DFT results

Pt3NiGeSi3 (Pm), -1.6% biaxial strain in the (001) plane | MACE-MPA-0 (machine-learned potential) | volume: 14.7 Å³ per atom
WMo2N3 (P-3m1) | PET-OMat-S (machine-learned potential) | volume: 10.1 Å³ per atom
TaVN2 (P-6m2), P-6m2 chemical order, 33% hetero-pairs | PBEsol | volume: 11.2 Å³ per atom
RuCo5 (P-3m1), -3.6% (0001) biaxial strain | PBE | volume: 10.9 Å³ per atom
AgCu5Sn2 (Pmm2) | PET-OMAD-S (machine-learned potential) | volume: 14.6 Å³ per atom
ordered In0.5Ga0.5As0.5Sb0.5 (I-4m2) | r²SCAN | volume: 28.7 Å³ per atom
SnZnS2 (P4mm) | rev-vdW-DF2 | volume: 22.4 Å³ per atom
Li2Sr6SbAsO12 (R-3), +1.6% (11-20) biaxial strain | PET-OMat-S (machine-learned potential) | volume: 14.3 Å³ per atom
CuAu-type NaBi | vdW-DF2 | volume: 31.5 Å³ per atom
Cd2HgTe3 (I-4m2) | PET-OMat-S (machine-learned potential) | volume: 36.6 Å³ per atom
ThCoAl4 (Cmcm) | r²SCAN | volume: 17.9 Å³ per atom
CuAu-I ordered InGaAs2 (P-4m2), +1.6% biaxial strain in the (001) plane | PBEsol | volume: 25.8 Å³ per atom